Crystal & Space group & Case & Theory & Result \\
\hline
BiTeF & P63mc & -2% biaxial strain in the (0001) plane & PET-MAD-S 1.6 (machine-learned potential) & lowest zone-center optical phonon frequency (negative if imaginary) 12.57 cm^-1 \\
tetragonal La1 Li1 Mg1 Pd2 & I-4m2 & +1.6% uniaxial strain along [100], other dimensions held & HSE06 hybrid DFT & lowest zone-center optical phonon frequency (negative if imaginary) 77.37 cm^-1 \\
Ba4N2FBr & R-3m & - & PBEsol0 & lowest zone-center optical phonon frequency (negative if imaginary) 27.74 cm^-1 \\
monoclinic F1 Mg1 O4 P1 Sr1 & C2/c & - & r2SCAN meta-GGA & lowest zone-center optical phonon frequency (negative if imaginary) 54.70 cm^-1; mean clamped-ion dielectric constant 2.608; n_avg (long-wavelength limit, mean over directions) 1.615 \\
tetragonal In1 O4 Ta1 & I41/a & - & HISS & lowest zone-center optical phonon frequency (negative if imaginary) -68.31 cm^-1 \\
rhombohedral N1 Zr2 & R-3m & - & HSE06 hybrid DFT & lowest zone-center optical phonon frequency (negative if imaginary) 162.8 cm^-1 \\
rhombohedral Rb3 Sb1 Te3 & R3m & on the lattice of Cs3SbTe3 & MACE-MPA-0 (machine-learned potential) & lowest zone-center optical phonon frequency (negative if imaginary) 29.00 cm^-1 \\
hexagonal C1 N3 V1 W3 & P-6m2 & - & PET-OMAD-S (machine-learned potential) & lowest zone-center optical phonon frequency (negative if imaginary) 139.9 cm^-1 \\